First-principles data

crystal	space group	system	method	diagonal element of the isotropic on-site force-constant matrix of Al [eV/Å²]
diamond cubic silicon	Fd3̄m	substitutional Al, net charge -1 e	r2SCAN	11.8
β-silicon carbide	-	Al substituting for Si, net charge -1 e	r2SCAN	20.4